Calculated properties

Q: What does r2SCAN give for ruthenium oxide (RuO$_2$) (P4$_2$/mnm) (rutile type, tensile loading in the [001] direction, transverse and shear stresses relaxed) (remark: past the first instability in r2SCAN)?
A: The stiffness of the softest long-wavelength acoustic wave (at 15% tensile strain) is 18.9 GPa and the stiffness of the softest long-wavelength acoustic wave (at 17.5% tensile strain) is 18.8 GPa.

Q: What does r2SCAN give for the Ru interstitial in 4H-silicon carbide (P6$_3$mc) (total spin moment of 1 μB in the +1 charge state and 0 μB in the 0 charge state, with a metastable structure in the +1 charge state) (remark: one charge is never the lowest (negative U); this method missed its lab check)?
A: The transition level above valence band (+1/0) is 1.13 eV and the transition level below conduction band (+1/0) is 1.48 eV.

Task: estimate the harmonic transition-state theory on optB88-vdW//rev-vdW-DF2 result for NH$_3$* dissociation into NH$_2$* + H* on the Ru(10$\bar{1}$5) surface at an acac coverage of 1.8 nm⁻² (1.69 nm² cell, acac: acetylacetonate) (remark: the same calculation in rev-vdW-DF2 missed its lab check on clean surfaces' barriers; any barrier to entering the layer is left out).
Answer: log10 of the reaction probability per collision from the gas (300 °C, if the layer doesn't block it) 0.0

Q: What does G0W0@ωB97X-D3(BJ)//ωB97X-D3(BJ) give for gaseous CH2=CMeCOOMe (name: methyl methacrylate)?
A: The binding energy of occupied level 13 (counted from the highest, with levels of like energy grouped) is 17.0 eV and the binding energy of occupied level 14 (counted from the highest, with levels of like energy grouped) is 18.5 eV.